Computed values

gas-phase ligand exchange Rh(Me-amd)(CO)2 + Al(CH3)3 → Rh(CH3)(CO)2 + Al(Me-amd)(CH3)2, Me-amd: N,N'-dimethylacetamidinate by r²SCAN-D4//ωB97X-D3(BJ) (remark: not checked against measurements) → enthalpy of reaction at 298 K -1.9 kJ mol⁻¹
gas-phase dissociative ionization e⁻ + ScCl2(NEt2) → ScCl(NEt2)⁺ + Cl + 2 e⁻ by PBE0-D3(BJ)//ωB97X-D3(BJ) (remark: not checked against measurements) → thermochemical onset at 0 K 10.96 eV
bare rutile TiO2(110), ordered monolayer of the sulfonic acid C6H6O3S (R-SO3H → RSO3* + H*, R = phenyl, H* on a surface anion), 2.61 molecules per nm², 1 per cell by optB88-vdW on rev-vdW-DF2 geometries (remark: not checked against measurements; sensitive to the slab's thickness) → per-molecule reaction energy ΔE_r (from the uncoated surface and gaseous reactant, ΔE_r < 0 favorable) -2.73 eV
tungsten diselenide, recoil event initiated on the tungsten sublattice, 2H stacking, CN = 6 (Se), 150-atom cell, 0 K, cell parameters from r2SCAN+rVV10, launched in the [0.69 0.31 -1 -0.51] direction, 31° off the nearest bond, miss distance 1.3 Å from the Se atom 2.2 Å in front by r²SCAN molecular dynamics → maximum PKA displacement at a recoil energy of 27.1 eV 4.21 Å, maximum PKA displacement at a recoil energy of 29.7 eV 4.36 Å
non-polar Pbcn phase of HfO2 with 6.25% of the cations replaced by Nd and 1.56% of the O sites vacant for charge compensation, lattice-matched to the polar phase's (001) plane under -2% biaxial strain, own minimum-energy orientation, cation disorder from a single Hf30Nd2O63 SQS by HSE06 on r²SCAN+rVV10 geometries (remark: not checked against measurements) → total energy difference with respect to the Pca2_1 ferroelectric film -16.2 meV per formula unit
zinc-blende GaAs (F-43m), Ga on As's site next to Ga on As's site, charge -1, spin 1/2, about C1 symmetry, nucleus: As with 4 Ga at 2.44 to 2.47 Å, 3.93 Å from the atom with the most spin by DFT-HSE06 (remark: sensitive to the k-mesh; the isotropic part lacks core polarization; in a test radical the isotropic part was over 25% off the all-electron value) → isotropic hyperfine coupling to arsenic-75 55.3 MHz, ⁷⁵As dipolar hyperfine coupling A_dip (A∥ = A_iso + 2A_dip) 27.5 MHz
polar orthorhombic Hf0.5Zr0.5O2 (space group Pca2_1) with 3.12% of the cations replaced by Sc and 1.56% of the anions replaced by H, stress-free, one Zr16Hf15ScO63H SQS, homogeneous ferroelectric reversal, oxygen shifting across the cation planes via the Pbcm phase by r²SCAN+rVV10 → mean anion–cation relative displacement 0.698 Å, effective charge of an anion over its travel -2.00 e
wurtzite AlN (P63mc), C on N's site next to O on N's site, charge -1, spin 1/2, about Cs symmetry, nucleus: N with 4 Al at 1.87 to 1.90 Å, 1.9 Å from the atom with the most spin, mean of 2 alike by PBEsol on HSE06 geometries (remark: this charge is never the stable one; the sign means little, as η is near 1) → ¹⁴N nuclear quadrupole coupling constant -0.22 MHz
cubic ZnS:Br (F-43m) with Br_S on 3.12% of S sites, 8.0×10²⁰ cm⁻³, regularly spaced neutral dopants, constrained to the pristine r2SCAN cell, no SO coupling by HSE06 on r²SCAN geometries (remark: not checked against measurements; the Fermi level is uncertain; the sampled k-points may miss some valleys) → Fermi level relative to the conduction band minimum 1.046 eV
C (Fd-3m), interstitial Mg, charge -2 by HSE06 (partly with r²SCAN force constants) + T-matrix (remark: not checked against measurements; from a small supercell, whose images affect the defect strongly) → lowest frequency of resonant phonon scattering, identified from phase shifts, sharp or broad 8.1 THz
bare hexagonal La2O3(0001), surface O atom (bonded to 4 La; 1.1 Å below the adsorbate-free surface's top heavy atom) beside reacted EtSH (split into C2H5S (on La) and H (on O)), coverage 0.83 per nm² by r²SCAN on r²SCAN+rVV10 geometries (remark: other products may be lower) → ground-state Bader charge of O -1.33 e
β-gallium(III) oxide, complex formed by a substitutional Al impurity at the Ga site and a substitutional Fe impurity at the Ga site (Al_Ga–Fe_Ga), charge 0, spin 5/2, on the Ga site with 6 O at a mean 2.00 Å and the Ga site with 6 O at a mean 2.00 Å, about C1 symmetry, nucleus: O with 2 Ga at 1.83 Å and 1 Fe at 1.96 Å, 1.96 Å from the atom with the most spin by r²SCAN on HSE06 geometries (remark: in a test radical the isotropic part was over 25% off the all-electron value) → ¹⁷O Fermi contact term -18.1 MHz, anisotropic ¹⁷O hyperfine coupling constant b (A∥ = a + 2b) -1.85 MHz
vacancy-compensated Gd-doped Pca2₁ HfO2, Gd on 12.5% of cation sites and vacancies on 3.12% of O sites, -2% biaxially strained (111) film, disorder represented by a single Hf28Gd4O62 SQS, concerted polarization flip via Pbcm as the oxygens pass between cations from one side of their plane to the other by r²SCAN+rVV10 (remark: this method missed its lab check; real films switch at far lower fields) → intrinsic coercive field from the maximum slope of the switching path, forward 22.1 MV/cm, intrinsic switching field from the maximum slope of the energy path, backward 29.0 MV/cm
fluorine at the coincidence interface of copper (111) with silicon-terminated 3C-SiC(111), site of lowest segregation energy, one solute atom per 0.72 nm², near-coincidence match of 13:9 surface cells, in-plane rotation 13.9°, misfit accommodated by straining SiC -1.4% and -1.4% by DFT-r2SCAN (remark: an idealized interface, with no sites tried inside the SiC) → distance from the F solute to the nearest Si atom 1.64 Å, Bader charge of the F solute -0.92 e, F solute Voronoi volume 13.6 Å3
clean Ge(100)-p(2×2) surface with asymmetric dimers, Cl atom (bonded to Ge of the surface) of reacted Si2Cl6 (split into Cl5Si2 (on Ge) and Cl (on Ge)), coverage 0.78 × 10¹⁴ cm⁻² by PBEsol ΔSCF on r²SCAN+rVV10 geometries (remark: its lab check passed, but had no case like this; other products may be lower) → Cl 2p3/2 binding energy (referenced to the vacuum level of the adsorbate-free surface, calibrated to one measured line) 203.07 eV
zircon (ZrSiO4), substitutional P impurity at the Si site (P_Si), charge 0, spin 1/2, about Cs symmetry, nucleus: O with 1 Si at 1.61 Å and 2 Zr at 2.19 to 2.21 Å, 2.21 Å from the atom with the most spin, mean of 2 alike by DD-PBE0 on HSE06 geometries (remark: this charge is never the stable one; the sign means little, as η is near 1) → C_Q(¹⁷O) -2.72 MHz
luzonite Ga3AlAs4, substitutional Cu impurity at the Ga site (Cu_Ga), chemically ordered alloy by DFT-HSE06 (remark: this method missed its lab check) → highest stable charge state 0.00 e, lower limit of the stable charge states -2 e
clean Ta-terminated θ-TaN(0001), ordered monolayer of the amine C8H19N (R-NH2 → RNH2*, R = octyl), 5.38 molecules per square nanometre, with 2 in the computational cell by rev-vdW-DF2 (remark: not checked against measurements) → φ (uncoated substrate) 5.29 eV
amorphous In-Ga oxide (In:Ga = 1:5), O atom (bonded to 1 In and 2 Ga; 3.46 Å from the defect) at interstitial H (charge -1; as H on metal; nearest metals Ga at 1.6 Å, Ga at 2.9 Å, In at 3.4 Å, In at 3.4 Å and Ga at 3.5 Å) by HSE06 on r²SCAN geometries (remark: such values missed their lab check; a learned potential made the glass; usually not the lowest form at this charge) → C_Q (e²qQ/h) of ¹⁷O 5.50 MHz
H2O* → OH* + H* on Mo(110) precovered with 8.9 Cl/nm², 1.12 nm² of surface per periodic cell by optB88-vdW//rev-vdW-DF2 (remark: the same calculation in rev-vdW-DF2 missed its lab check on clean surfaces' barriers; the layer rearranges into a higher form than its reference, and a lower one may exist; the barrier may be too high, as the path starts above the reactants' lowest state) → reverse reaction barrier with respect to separately adsorbed products 1.80 eV
additional niobium atom in the amorphous Ru50Zr50 matrix, relaxed from the largest voids, site-averaged by RPBE on r²SCAN geometries (remark: the same calculation in r2SCAN missed its lab check; a learned potential made the glass; some hops end in hardly any well; single hops understate the barrier to diffusion) → migration barrier of the lowest-energy single hop, relative to its starting site 1.18 eV
reaction Ti(N(CH3)2)2Cl2* → Ti(N(CH3)2)2Cl* + Cl* on Al-terminated Al3Ti(110) precovered with 5.0 C2H5 per nm², 1.4 nm² of surface per periodic cell by RPBE//rev-vdW-DF2 (remark: only an estimate, as no saddle converged) → transition-state energy relative to the gas-phase reactant 2.43 eV
V_O near the SiO2/GaN(1-100) interface, a-SiO2, distance to interface 1: 1.5 Å, site coordination: 2 Si, E_F = E_VBM(GaN), reference: O2 molecule by DFT-HSE06 (remark: one site in one model; the defect moves or rebonds away from this site; not checked against measurements) → E_f (q = +2) -0.19 eV
Cu(111) loaded with 9.1 Cl per nm², starting from the bare surface, one impact of a neutral 35 eV Ar atom, normally incident, offset 0.1 Å from the centre of the widest interatomic gap at the top, straight-line path 0.09 Å from one Cu 0.5 Å below the top and 1.39 Å from a second Cu 2.5 Å below the top, T_s = 0 K, depth positive into the host from its highest atom, negative above by r²SCAN molecular dynamics (remark: one trajectory, not a mean) → nearest-neighbor distance of the projectile at t = 1 fs 3.73 Å, nearest-neighbor distance of the projectile at t = 6 fs 3.34 Å, nearest-neighbor distance of the projectile at t = 11 fs 2.69 Å, nearest-neighbor distance of the projectile at t = 16 fs 2.04 Å, nearest-neighbor distance of the projectile at t = 21.4 fs 1.43 Å, nearest-neighbor distance of the projectile at t = 23.9 fs 1.30 Å